DFT results

At the DFT (r2SCAN) level, Cd2 La1 O2 Sb2 U1 (P4mm, tetragonal) shows a formation energy per atom of -1.71 eV/atom.

At the DFT (r2SCAN) level, La2IrCu (P21/m) shows a formation energy per atom of -0.54 eV/atom.

According to DFT (r2SCAN), NdNi4Cd (F-43m) has a formation energy per atom of -0.25 eV/atom.

According to DFT (r2SCAN), Au5 Ge1 Mg6 (Cmmm, orthorhombic) has a formation energy per atom of -0.51 eV/atom.